Q: What does our DFT code (PBE-D3) give for the boron compound B(CCC(F)(F)F)Cl2 at 150°C?
A: The reaction energy (oxide surface) is -0.53 eV, the common logarithm of the selectivity for the oxide surface is -3.69 and the log10 of the precursor exposure needed to coat the hole, in Pa·s is 1.45.

Task: estimate the DFT code (PBE-D3) result for trichloro(dimethylamino)germane at 400 °C.
Answer: reaction energy (oxide surface) -0.15 eV, common logarithm of the selectivity for the oxide surface 1.09, log10 of the precursor exposure needed to coat the hole, in Pa·s 3.37 and log10(coated area/total area) for the slower surface -0.66

Task: estimate the DFT code (PBE-D3) result for BMe(SC(C)(C)C)(SC(C)C), 150 °C.
Answer: reaction energy (oxide surface) -0.50 eV, common logarithm of the selectivity for the oxide surface -0.31, log10 of the precursor exposure needed to coat the hole, in Pa·s 7.52 and log10(coated area/total area) for the slower surface -0.11

Task: estimate the PySCF (B3LYP, small basis) result for methyltris(dimethylamino)silane (260 °C).
Answer: reaction energy (oxide surface) -0.75 eV, common logarithm of the selectivity for the oxide surface 9.55 and log10(coated area/total area) for the slower surface -9.07

Task: estimate the B3LYP-D3(BJ) result for SiHMeCl(NHMe), 150 °C.
Answer: reaction energy (oxide surface) -0.60 eV

Q: What does PySCF (B3LYP, small basis) give for SiHF2(NHiPr), 450 °C?
A: The reaction energy (oxide surface) is -0.50 eV, the common logarithm of the selectivity for the oxide surface is 1.90, the log10 of the precursor exposure needed to coat the hole, in Pa·s is 5.69 and the log10(coated area/total area) for the slower surface is -1.43.

Q: What does B3LYP-D3(BJ) give for SnMe3(OCH2CF3), 250 °C?
A: The reaction energy (oxide surface) is -0.27 eV.

Task: estimate the B3LYP-D3(BJ) result for trimethyl trithioborate (450 °C).
Answer: reaction energy (oxide surface) -0.53 eV

Q: What does B3LYP-D3(BJ) give for SiH2(N1CCCC1)2 at 100 °C?
A: The reaction energy (oxide surface) is -0.64 eV.

Task: estimate the PySCF (B3LYP, small basis) result for GeH2Cl(NHMe), 250 °C.
Answer: reaction energy (oxide surface) -0.29 eV, common logarithm of the selectivity for the oxide surface 2.58, log10 of the precursor exposure needed to coat the hole, in Pa·s 3.29 and log10(coated area/total area) for the slower surface -2.09

Task: estimate the B3LYP-D3(BJ) result for SnMe2(OCH2CF3)2, 250 °C.
Answer: reaction energy (oxide surface) -0.21 eV